According to RPBE ΔSCF on r2SCAN+rVV10 geometries, a B atom (in BH2; bonded to 2 H, and to 4 Ta of the surface) of the adsorbed product of the step BH3 → BH2* + H* on clean Ta(110) surface (coverage 0.81 × 10¹⁴ cm⁻²) (remark: not checked against measurements; the product may have lower forms) has a shift in B 1s core ionisation energy (binding energy plus adsorbate-free surface work function) relative to boron attached to 3 H in BH3 gas of -5.49 eV.